DFT results

[B3LYP-D4/C-PCM with no outer waters] Ce(HO2)2(H2O)5²⁺ (aq), distorted tricapped trigonal prismatic, singlet, ligand bound by 2 O and 2 OH, protonated at coordinated O ×2; ligand, in any protonation state: peroxide: length of the shortest bond between Ce and the ligand's O = 2.183 Å, longest bond length from Ce to the ligand's O = 2.189 Å, shortest bond length from Ce to the ligand's OH = 2.477 Å, longest bond length from Ce to the ligand's OH = 2.503 Å, shortest Ce–O_w bond distance = 2.486 Å, maximum Ce–O(water) bond length = 2.549 Å